Computed values

We ran DFT-r2SCAN on ZrSiAs2 (space group Pm) and found that its C11 is 171 GPa, its C12 is 74.6 GPa, its C13 is 55.4 GPa, its C22 is 215 GPa, its C23 is 51.9 GPa and its C33 is 227 GPa.
We ran DFT-r2SCAN on CuAu5Al4 (space group Immm) and found that its ρλ product along the least favorable axis is 17.2 ×10⁻¹⁶ Ω m².
We ran DFT-r2SCAN on hexagonal LaPtZn (space group P-62m, hexagonal) and found that its compression modulus is 90 GPa.
When rhombohedral AlHf6N (space group R-3, rhombohedral) is calculated with DFT-r2SCAN, the number of electrons in occupied 5d states per Hf atom is 2.9, the occupied Hf 5d band center relative to the Fermi level is -1.76 eV, the number of electrons in occupied 3p states per Al atom is 2.5, the occupied Al 3p band center relative to the Fermi level is -2.37 eV, the number of electrons in occupied 2p states per N atom is 4.1 and the occupied N 2p band center relative to the Fermi level is -5.36 eV.
When triclinic Br8Fe2RbSr (space group P1, triclinic) is calculated with r2SCAN+U+rVV10, the Fe–Br nearest-neighbor distance is 2.32 Å, the Sr–Br nearest-neighbor distance is 3.01 Å and the Rb–Br nearest-neighbor distance is 3.39 Å.
When monoclinic BrPo (space group C2/m, monoclinic) is calculated with r2SCAN+rVV10, the volume is 34.6 Å³ per atom.
When the Mössbauer hyperfine parameters of 119Sn in orthorhombic InS4SnZn (space group Imma, orthorhombic) is calculated with DFT-r2SCAN, the Sn isomer shift δ (vs. CaSnO3 or SnO2) is 2.69 mm/s, the QS(Sn) is -0.06 mm/s, the V_zz at the Sn nucleus is 0.67 ×10²¹ V/m² and the η_Q(Sn) is 0.05.
When trigonal Au6Ca2In (space group P-3m1, trigonal) is calculated with DFT-r2SCAN, the magnitude of C_Q(In) is 45.8 MHz and the highest zero-field quadrupole resonance frequency of the In nuclei is 7.64 MHz.
We ran DFT-HSE06 on monoclinic F5PuSr (space group C2/c, monoclinic) and found that its calculated bandgap energy is 3.42 eV.
We ran DFT-r2SCAN on tetragonal AsB2Nb5 (space group I4/mcm, tetragonal) and found that its number of electrons in occupied 4d states per Nb atom is 4.2, its occupied Nb 4d band center relative to the Fermi level is -2.66 eV, its number of electrons in occupied 2p states per B atom is 2.5, its occupied B 2p band center relative to the Fermi level is -3.48 eV, its number of electrons in occupied 4s states per As atom is 1.4 and its occupied As 4s band center relative to the Fermi level is -12.73 eV.
When orthorhombic BrO2RbS (space group Pmmn, orthorhombic) is calculated with r2SCAN+rVV10, the avg. Bader charge (Rb) is 0.89 e, the avg. Bader charge (S) is 2.31 e, the avg. Bader charge (Br) is -0.55 e and the avg. Bader charge (O) is -1.32 e.
When Mg4Pd2Cu (space group R-3m) is calculated with DFT-r2SCAN, the ω_p is 6.28 eV, the r.m.s. Fermi speed is 8.53 ×10⁵ m/s, the figure of merit ρ_0λ is 11.0 ×10⁻¹⁶ Ω m², the lowest Drude plasma frequency is 5.93 eV, the largest intraband plasma frequency is 6.44 eV and the resistivity × MFP along the best axis is 10.7 ×10⁻¹⁶ Ω m².
We ran DFT-r2SCAN on tetragonal LaRhSc2 (space group P4/mmm, tetragonal) and found that its V_zz at the La nucleus is -16.2 ×10²¹ V/m², its η_Q(La) is 0.00, its magnitude of C_Q(La) is 80.6 MHz, its highest zero-field quadrupole resonance frequency of the La nuclei is 17.3 MHz, its V_zz at the Sc nucleus is 0.28 ×10²¹ V/m² and its η_Q(Sc) is 0.00.
We ran DFT-r2SCAN on trigonal MgO6Ru2 (space group P321, trigonal) and found that its J_s is 0.001 T and its degree of spin polarisation at the Fermi energy is -32 %.
We ran DFT-r2SCAN on orthorhombic HfN4Ti2 (space group Cmcm, orthorhombic) and found that its C11 is 661 GPa, its C12 is 108 GPa, its C13 is 137 GPa, its C22 is 493 GPa, its C23 is 179 GPa and its C33 is 410 GPa.
We ran r2SCAN+rVV10 on Tl2PbGeS4 (space group P21/c) and found that its m_e* is 0.61 m_0.